First-principles data

one H atom on free-standing graphene with a V2 defect; RPBE-D3(0) on r2SCAN+rVV10 geometries (remark: barely checked against measurements; bonds of the sheet break open); adsorption energy referenced to ½ H2, at the deepest site: 0.25 eV; energy of the deepest site relative to adsorption on the pristine sheet: -1.20 eV